Computed values

Crystal & Case & Functional & Remark & Ionisation energy (polarization's positive face) [eV] & Ionisation energy (polarization's negative face) [eV] & Electron affinity (polarization's positive face) [eV] & Electron affinity (polarization's negative face) [eV] & Theoretical band gap (counting any surface states) [eV] \\
\hline
a free-standing (111) film of 6 cation layers cut from polar orthorhombic (Pca21) HfO2 & polar axis c, bare & r2SCAN+rVV10 & not checked against measurements; the k-mesh can miss a band edge & 4.54 & 7.25 & 2.20 & 4.91 & 2.34 \\